Simulation summary

crystal  symmetry  case  method  energy relative to the unstrained cell [meV/atom]  mean in-plane stress, positive in tension [GPa]
CaSn2Te3  P-3m1, #164  -2% (0001) biaxial strain  PET-OMat-S (machine-learned potential)  4.662  -1.138